reaction Ru(dmbd)(CO)3* + O* → Ru(CO)3* + CH3C(CH2)C(CH2)(CH3)O* on Ru(0001), dmbd: 2,3-dimethylbutadiene by optB88-vdW//rev-vdW-DF2 (remark: this method puts whole depositions too far uphill; a ligand is bound by another atom than usual) → reaction energy relative to isolated adsorbed species, without coadsorbate interactions 0.88 eV
bare Mo(110), reaction MoO2Br2 → MoO2Br* + Br* at a full inhibitor layer of bis(dimethylamino)dimethylsilane (bound by SiMe2(NMe2)2 → SiC6H17N2* + ½ H2; 2.0 per nm²), 1.54 nm² cell by r2SCAN+rVV10 (remark: not checked against measurements; the inhibitors move aside, over an unknown barrier) → reaction energy before product desorption, relative to the separated reactants -4.88 eV